Simulation summary

Calculations on an O atom (bonded to 2 Ga and 1 Zn; 3.12 Å from the defect) at an O vacancy with one H 2.2 Å away (charge -1; as H on metal; the missing O was bonded to 1 Ga and 3 Zn; the metals nearest to the vacant site are Ga at 1.5 Å, Zn at 1.7 Å, Zn at 1.8 Å, Zn at 2.0 Å and Ga at 3.3 Å) in a-GaZnO (Ga:Zn = 1:1) with HSE06 on r2SCAN geometries (remark: such values missed their lab check; a learned potential made the glass; metals trap two of the electrons) yield a NQCC C_Q for ¹⁷O of 6.27 MHz.